Computed values

Hf2Ir2CoNiAl2 (space group P-4m2) by TM → magnetization M 0.2 Bohr magnetons per atom
MoCo3 (space group Pmmn), (100) surface, 4.0 Å film by r2SCAN+rVV10 (remark: doubtful) → calculated band gap E_g 0.0 eV
tetragonal Ag8Au(110) slab (space group No. 139), 12.2 Å thick film by EAM (force field) → E_surf 0.9 J/m^2
Mg4RhNi (space group P4/mmm) by HSE06 → DOS near E_F (about ±0.4 eV) 0.324 states/eV per atom
orthorhombic BaHgS4Sn (space group No. 40), cesium substitutional on barium, substitution level 1/4 by PET-MAD-S 1.6 (machine-learned potential) → substitution energy E_sub 3.5 eV
rhombohedral AlAs4Ga4Sb (space group No. 160) by PBEsol → bulk modulus 65 GPa
monoclinic In2S5 (space group No. 12) by r2SCAN+D4 (remark: doubtful: it includes the strain energy of another functional's geometry) → heat of formation -0.4 eV per atom
InGaSe3 (space group Cmc21), sheet, 1 layer by r2SCAN+D3(BJ) → calculated minimum direct energy gap 1.845 eV
tetragonal AlInZr2(100) slab (space group No. 119), 8.3 Å thick film by HSE06 → calculated band gap E_g 0.0 eV
monoclinic MoS3TeW (space group No. 8) by LDA → electron band mass 0.52 m_0
tetragonal Br4HK5(100) slab (space group No. 139), 9.2 Å thick film by PBEsol → ionization potential (IP) 4.5 eV
MgAuIn (space group F-43m), (110) surface, 11.4 Å film by r2SCAN+SOC (remark: doubtful) → DOS near E_F (about ±0.2 eV) 0.437 states/eV per atom
Au3Sb2 (space group P-3m1), (10-11) surface, 9.5 Å film by PBEsol+D3(BJ) → DOS near E_F (about ±0.2 eV) 0.427 states/eV per atom
D019 Ir3Mo, indium substitutional on molybdenum, with 16.7% indium by PBEsol → DOS near E_F (about ±0.4 eV) 0.514 states/eV per atom
orthorhombic ScTe3 (space group No. 63) by HSE06+D3(BJ) (remark: doubtful: it includes the strain energy of another functional's geometry) → heat of formation -0.9 eV per atom
tetragonal Nb14WZn (space group No. 123), neutral zinc on the niobium site (site 2 of 5), 32 atoms per supercell, pure elements as reference by r2SCAN+SOC (remark: doubtful: it includes the strain energy of another functional's geometry) → ΔE_f -0.2 eV
monoclinic Cd2SSeTeZn (space group No. 8) by HSE06 → calculated band gap E_g 0.7 eV
trigonal AgRh2Sr6(11-20) slab (space group No. 162), 11.0 Å thick film by r²SCAN → DOS near E_F (about ±0.2 eV) 0.694 states/eV per atom
monoclinic HfNbNiSi2(010) slab (space group No. 12), 5.7 Å thick film by r²SCAN → E_surf 2.6 J/m^2
hexagonal GaMg2 (space group No. 189) by r²SCAN → DOS near E_F (about ±0.4 eV) 0.299 states/eV per atom
monoclinic Ba2LaO6Sb (space group No. 12), bismuth substitutional on antimony, substitution level 1/4 by HSE06 → calculated largest spacing between adjacent energy levels near the Fermi level 4.041 eV, calculated energy gap between occupied and unoccupied states 4.041 eV
monoclinic Ni5PdSe5Te3 (space group No. 8) by r²SCAN → mean bond length at the Se site for 4-fold coordination 2.416 Å, mean bond length at the Te site for 4-fold coordination 2.544 Å
cubic Cu3Pt (space group No. 221), niobium substitutional on platinum, substitution level 1/8 by HSE06 → DOS near E_F (about ±0.4 eV) 0.274 states/eV per atom
Ag2PdCoF6 (space group P-1), (110) surface, 6.4 Å film by PBEsol → largest atomic spin magnetic moment 2.845 μB